DFT results

clean NiSi(010) surface (indexed in Pnma with b as the shortest axis), Si atom (in F3Si; bonded to 3 F, and to Si of the surface) of reacted SiF4 (split into F3Si (on Si) and F (on Si)), coverage 0.89 per nm² / PBEsol ΔSCF on r2SCAN+rVV10 geometries (remark: not checked against measurements; the thin slab distorts; the surface is metastable, as it has a lower form; other products may be lower) / Si 2p3/2 chemical shift from silicon bonded to 4 F in the free SiF4 molecule, vacuum-referenced by adding the adsorbate-free surface's work function -4.75 eV